{"compound": "W2Fe4ZnSn", "space_group": "R-3m", "system": "spins alternating (10-10) planes", "method": "r2SCAN", "electronic density of states near the Fermi level (within about 0.4 eV) [states/eV per atom]": 0.577, "largest single-site spin moment (m_max) [μB]": 1.756}
{"compound": "BaSrRu2O6", "space_group": "Imm2", "method": "PBE", "electronic density of states near the Fermi level (within about 0.4 eV) [states/eV per atom]": 0.523, "spin polarisation in the vicinity of the Fermi level [%]": -14.69, "largest single-site spin moment (m_max) [μB]": 1.182}
{"compound": "Zr2SeTe3", "space_group": "P3m1", "system": "ordering with P3m1 symmetry, 20% of pairs unlike", "method": "LDA", "electronic density of states near the Fermi level (within about 0.4 eV) [states/eV per atom]": 0.482}
{"compound": "Si3CGe2", "space_group": "Cm", "method": "PBE", "electronic density of states near the Fermi level (within about 0.4 eV) [states/eV per atom]": 0.143}
{"compound": "Si6Ge5Sn", "space_group": "P3m1", "system": "uniaxial strain ε = -2% along [0001]", "method": "PBEsol", "electronic density of states near the Fermi level (within about 0.4 eV) [states/eV per atom]": 0.078, "strain-induced change in total energy [meV atom⁻¹]": 4.199, "uniaxial normal stress (compression negative) [GPa]": -3.000}
{"compound": "Ti2VSnSe8", "space_group": "P-3m1", "method": "PBE+D3(BJ)", "electronic density of states near the Fermi level (within about 0.4 eV) [states/eV per atom]": 0.420, "spin polarisation in the vicinity of the Fermi level [%]": 33.30, "largest single-site spin moment (m_max) [μB]": 1.231}
{"compound": "Nb3AsP2", "space_group": "Cm", "system": "ordering with Cm symmetry, 25% of pairs unlike", "method": "revTPSS", "electronic density of states near the Fermi level (within about 0.4 eV) [states/eV per atom]": 0.275}
{"compound": "TiTa5Ru6", "space_group": "P2/m", "system": "under an applied pressure of 6 GPa", "method": "TPSS", "electronic density of states near the Fermi level (within about 0.4 eV) [states/eV per atom]": 0.594}
{"compound": "SbGa4AlN6", "space_group": "P3m1", "method": "LDA", "remark": "doubtful", "electronic density of states near the Fermi level (within about 0.4 eV) [states/eV per atom]": 0.223}
{"compound": "Fe4O3F5", "space_group": "Amm2", "method": "r2SCAN", "remark": "doubtful", "electronic density of states near the Fermi level (within about 0.4 eV) [states/eV per atom]": 0.284, "spin polarisation in the vicinity of the Fermi level [%]": 9.72}
{"compound": "PdPtGeSi", "space_group": "Pm", "system": "uniaxial strain ε = -3.6% along [001]", "method": "r2SCAN", "electronic density of states near the Fermi level (within about 0.4 eV) [states/eV per atom]": 0.257, "strain-induced change in total energy [meV atom⁻¹]": 11.94, "uniaxial normal stress (compression negative) [GPa]": -6.788}
{"compound": "L10 PtV", "system": "keeping the PtMn lattice", "method": "PBEsol", "electronic density of states near the Fermi level (within about 0.4 eV) [states/eV per atom]": 0.981}
{"compound": "NbTa2ReTe8", "space_group": "P3m1", "method": "rev-vdW-DF2", "remark": "doubtful", "electronic density of states near the Fermi level (within about 0.4 eV) [states/eV per atom]": 0.728}
{"compound": "TiW2NbS8", "space_group": "P3m1", "system": "biaxially strained by -2% in the (0001) plane", "method": "PBE+D3(BJ)", "electronic density of states near the Fermi level (within about 0.4 eV) [states/eV per atom]": 0.292, "strain-induced change in total energy [meV atom⁻¹]": 12.63, "average in-plane stress (tensile positive) [GPa]": -5.607}
{"compound": "TiV2NbO8", "space_group": "C2/m", "method": "PBE", "electronic density of states near the Fermi level (within about 0.4 eV) [states/eV per atom]": 0.480, "spin polarisation in the vicinity of the Fermi level [%]": 91.82, "largest single-site spin moment (m_max) [μB]": 1.089}
{"compound": "NbW3Se8", "space_group": "Pmm2", "method": "r2SCAN", "remark": "doubtful", "electronic density of states near the Fermi level (within about 0.4 eV) [states/eV per atom]": 0.247}
{"compound": "Mo3ReS8", "space_group": "P-6m2", "system": "-4.5% strain along the [1-100] axis, no transverse cell relaxation", "method": "GFN1-xTB (tight binding)", "remark": "doubtful: it relaxed to a cell whose proportions differ from the given one's by over 8%", "electronic density of states near the Fermi level (within about 0.4 eV) [states/eV per atom]": 0.218, "strain-induced change in total energy [meV atom⁻¹]": 16.32, "uniaxial normal stress (compression negative) [GPa]": -6.715}
{"compound": "Ba2YCu3O8", "space_group": "P4/mmm", "system": "+0.75% biaxial strain in the (100) plane", "method": "PBEsol", "electronic density of states near the Fermi level (within about 0.4 eV) [states/eV per atom]": 0.528, "strain-induced change in total energy [meV atom⁻¹]": 0.707, "average in-plane stress (tensile positive) [GPa]": 1.387}
{"compound": "TiTaCo8Cu2", "space_group": "R3m", "system": "uniaxial strain ε = -3% along [0001]", "method": "vdW-DF-C09", "electronic density of states near the Fermi level (within about 0.4 eV) [states/eV per atom]": 1.264, "spin polarisation in the vicinity of the Fermi level [%]": -44.21, "largest single-site spin moment (m_max) [μB]": 0.979}
{"compound": "TaNbC", "space_group": "P3m1", "method": "r²SCAN+rVV10", "electronic density of states near the Fermi level (within about 0.4 eV) [states/eV per atom]": 0.305}
{"compound": "linnaeite (cobalt(II,III) sulfide)", "method": "PBE", "electronic density of states near the Fermi level (within about 0.4 eV) [states/eV per atom]": 0.670}
{"compound": "W3Mo2CrN6", "space_group": "C2/m", "method": "r²SCAN+rVV10", "electronic density of states near the Fermi level (within about 0.4 eV) [states/eV per atom]": 0.369, "spin polarisation in the vicinity of the Fermi level [%]": 7.96, "largest single-site spin moment (m_max) [μB]": 2.508}
{"compound": "La2IrIn8", "space_group": "P4/mmm", "system": "biaxially strained by +1.2% in the (001) plane", "method": "PBEsol", "electronic density of states near the Fermi level (within about 0.4 eV) [states/eV per atom]": 0.412, "strain-induced change in total energy [meV atom⁻¹]": 2.487, "average in-plane stress (tensile positive) [GPa]": 1.537}
{"compound": "TaNb4CrN6", "space_group": "P3m1", "system": "uniaxial strain ε = +0.8% along [11-20]", "method": "PBEsol", "electronic density of states near the Fermi level (within about 0.4 eV) [states/eV per atom]": 0.305, "strain-induced change in total energy [meV atom⁻¹]": 1.013, "uniaxial normal stress (compression negative) [GPa]": 4.218}